Formula, Symmetry, Theory, Remark, Piezoelectric stress coefficient e11 [C m⁻²], Piezoelectric stress coefficient e12 [C m⁻²], Piezoelectric stress coefficient e13 [C m⁻²], Piezoelectric stress coefficient e15 [C m⁻²], Piezoelectric stress coefficient e24 [C m⁻²], Piezoelectric stress coefficient e26 [C m⁻²]
BaSn3S4, Pm, r2SCAN+rVV10 and r2SCAN, signs depend on the cell's orientation, -0.33, -0.24, -0.20, -0.18, -0.16, -0.16